ordered Mg0.5Cd0.5GeP2 (I-4) / r2SCAN+rVV10 / static relative permittivity ε_r screening a point charge 11.7
Co7Ge2Si16 (R-3m) / DFT (r2SCAN) / bulk modulus B_0 161 GPa
Sn4ZnPt5Pd4Sc5 (R3m) / DFT (r2SCAN) / volume per atom 17.8 Å^3/atom
Hf5As4 (Cmce) / DFT (r2SCAN) / volume per atom 18.9 Å^3/atom